[r2SCAN+rVV10] rhombohedral Pd3IrSe8 in R-3m, rhombohedral: mean Bader charge (Pd) = 0.30 e, mean Bader charge (Ir) = 0.29 e, mean Bader charge (Se) = -0.15 e
[DFT (r2SCAN)] monoclinic Ni3Pd4Cu2 in C2/m, monoclinic: mean Bader charge (Ni) = 0.25 e, mean Bader charge (Pd) = -0.26 e, mean Bader charge (Cu) = 0.13 e
[r2SCAN+U] monoclinic Sr2PuVO6 in P21/c, monoclinic: mean Bader charge (Sr) = 1.62 e, mean Bader charge (Pu) = 2.35 e, mean Bader charge (V) = 2.22 e, mean Bader charge (O) = -1.30 e
[DFT (r2SCAN)] monoclinic Hf4CuGe4 in C2/m, monoclinic: mean Bader charge (Hf) = 1.40 e, mean Bader charge (Cu) = -0.39 e, mean Bader charge (Ge) = -1.30 e
[r2SCAN+rVV10] Ta3SeI7 in P63mc: mean Bader charge (Ta) = 1.34 e, mean Bader charge (Se) = -0.79 e, mean Bader charge (I) = -0.46 e
[DFT (r2SCAN)] orthorhombic CsMgAlH6 in Imma, orthorhombic: mean Bader charge (Cs) = 0.83 e, mean Bader charge (Mg) = 1.67 e, mean Bader charge (Al) = 2.36 e, mean Bader charge (H) = -0.81 e
[DFT (r2SCAN)] tetragonal CaY3Co8P8 in P4/mmm, tetragonal: mean Bader charge (Ca) = 1.37 e, mean Bader charge (Y) = 1.73 e, mean Bader charge (Co) = 0.00 e, mean Bader charge (P) = -0.82 e
[DFT (r2SCAN)] HfRhCuGa in F-43m: mean Bader charge (Hf) = 1.65 e, mean Bader charge (Rh) = -1.35 e, mean Bader charge (Cu) = -0.39 e, mean Bader charge (Ga) = 0.08 e
[DFT (r2SCAN)] monoclinic Sr2RuTaO6 in C2/m, monoclinic: mean Bader charge (Sr) = 1.64 e, mean Bader charge (Ru) = 1.60 e, mean Bader charge (Ta) = 2.91 e, mean Bader charge (O) = -1.30 e
[DFT (r2SCAN)] orthorhombic Ca2NiPtZn in Imm2, orthorhombic: mean Bader charge (Ca) = 1.33 e, mean Bader charge (Ni) = -0.76 e, mean Bader charge (Pt) = -1.66 e, mean Bader charge (Zn) = -0.23 e
[DFT (r2SCAN)] cubic Ni6In2C in Fm-3m, cubic: mean Bader charge (Ni) = -0.03 e, mean Bader charge (In) = 0.55 e, mean Bader charge (C) = -0.93 e
[DFT (r2SCAN)] orthorhombic AgPdTe2 in Pmma, orthorhombic: mean Bader charge (Ag) = 0.17 e, mean Bader charge (Pd) = -0.09 e, mean Bader charge (Te) = -0.04 e
[r2SCAN+rVV10] SrCd(OH)2Cl2 in P3m1: mean Bader charge (Sr) = 1.61 e, mean Bader charge (Cd) = 1.32 e, mean Bader charge (O) = -1.29 e, mean Bader charge (H) = 0.58 e, mean Bader charge (Cl) = -0.75 e
[DFT (r2SCAN)] orthorhombic Ni4Sn in Imma, orthorhombic: mean Bader charge (Ni) = -0.14 e, mean Bader charge (Sn) = 0.55 e
[DFT (r2SCAN)] tetragonal Sr2Pd4AuGa3 in P-4m2, tetragonal: mean Bader charge (Sr) = 1.43 e, mean Bader charge (Pd) = -0.75 e, mean Bader charge (Au) = -0.62 e, mean Bader charge (Ga) = 0.24 e
[DFT (r2SCAN)] cubic Ta6PtSn in Pm-3, cubic: mean Bader charge (Ta) = 0.50 e, mean Bader charge (Pt) = -2.07 e, mean Bader charge (Sn) = -0.93 e
[DFT (r2SCAN)] tetragonal La2Pt3InGa4 in P-4m2, tetragonal: mean Bader charge (La) = 1.63 e, mean Bader charge (Pt) = -1.44 e, mean Bader charge (In) = 0.12 e, mean Bader charge (Ga) = 0.24 e
[r2SCAN+rVV10] monoclinic PdGeTe4 in P2/m, monoclinic: mean Bader charge (Pd) = -0.16 e, mean Bader charge (Ge) = 0.35 e, mean Bader charge (Te) = -0.05 e
[r2SCAN+rVV10] MoTe2 in P63mc: mean Bader charge (Mo) = 0.68 e, mean Bader charge (Te) = -0.34 e
[DFT (r2SCAN)] monoclinic Fr3LiIrO4 in C2/c, monoclinic: mean Bader charge (Fr) = 0.84 e, mean Bader charge (Li) = 0.89 e, mean Bader charge (Ir) = 1.36 e, mean Bader charge (O) = -1.19 e
[DFT (r2SCAN)] Ta4Co2N in Fd-3m: mean Bader charge (Ta) = 0.94 e, mean Bader charge (Co) = -0.93 e, mean Bader charge (N) = -1.88 e
[r2SCAN+rVV10] K4AuICl2 in P2/m: mean Bader charge (K) = 0.83 e, mean Bader charge (Au) = -0.80 e, mean Bader charge (I) = -0.80 e, mean Bader charge (Cl) = -0.86 e
[DFT (r2SCAN)] monoclinic Hf2(AsO4)2(SO4) in Cc, monoclinic: mean Bader charge (Hf) = 2.84 e, mean Bader charge (As) = 2.97 e, mean Bader charge (S) = 4.17 e, mean Bader charge (O) = -1.32 e
[DFT (r2SCAN)] orthorhombic AgTeO4 in Cccm, orthorhombic: mean Bader charge (Ag) = 1.09 e, mean Bader charge (Te) = 3.33 e, mean Bader charge (O) = -1.11 e